Computed values

Formula & System & Method & Remark & Result \\
\hline
Cu_5 cluster on α-cristobalite SiO$_2$(101) with 4.9 single silanols per nm² & lowest-lying isomer found, unreacted with the support & rev-vdW-DF2 & the same calculation in r2SCAN+rVV10 missed its lab check; may include a change of the surface itself; the intact adatom is only metastable; the flat form isn't level & E$_b$/n relative to isolated adatoms (positive = attractive) 1.43 eV; E_(N−1) + E$_1$ − E$_N$ (adsorbed clusters and isolated adatom) 1.66 eV \\
Mn3 supported on H-capped Si(111), with a single H atom per top-layer Si atom & minimum-energy geometry found, adsorbate–surface reaction allowed & rev-vdW-DF2 & the same calculation in r2SCAN+rVV10 missed its lab check; an atom lies within the surface; includes the cost of raising sunken adatoms to the surface; it reacts with the surface, and a lower structure may well be missing; its magnetic state differs between methods & E$_b$/n relative to isolated adatoms (positive = attractive) 0.23 eV \\